Calculations on AlGa3S4Br4 in Cm with EV93 (remark: doubtful) yield a hole effective mass m<sub>h</sub>* harmonically averaged over directions of 1.393 m0. With r2SCAN, we obtain for monoclinic ordered CdPb<sub>4</sub>Se<sub>1.5</sub>S<sub>0.5</sub>Te<sub>3</sub> in Pm, monoclinic (remark: doubtful: the cells may differ in a second way, such as a distortion that only some of them made, so their differences needn't come from the stated change) a hole effective mass m<sub>h</sub>* harmonically averaged over directions of 0.372 m0. With MN12-L, we obtain for NiAs-type MgTe (uniaxially strained by +2% along [11-20]) a hole effective mass m<sub>h</sub>* harmonically averaged over directions of 0.403 m0. Calculations on vacancy-ordered double perovskite Cs2SnCl6 in Fm-3m with BLYP (remark: doubtful) yield a hole effective mass m<sub>h</sub>* harmonically averaged over directions of 2.664 m0. Calculations on WSSe in P3m1 with r2SCAN+D3(BJ) yield a hole effective mass m<sub>h</sub>* harmonically averaged over directions of 0.834 m0. With GLLB-SC, we obtain for SrSnO3 in Imma (+2.4% uniaxial strain along [010]) (remark: doubtful) a hole effective mass m<sub>h</sub>* harmonically averaged over directions of 1.991 m0. With r2SCAN+D3(BJ), we obtain for AsS2 in C2/m (+2% uniaxial strain along [010]) a hole effective mass m<sub>h</sub>* harmonically averaged over directions of 0.419 m0, an E<sub>strained</sub> − E<sub>unstrained</sub> of 2.160 meV per atom and a uniaxial normal stress (compression negative) of 1.542 GPa. With AM05, we obtain for Li2MgCl4 in Cmmm (remark: doubtful) a hole effective mass m<sub>h</sub>* harmonically averaged over directions of 1.596 m0.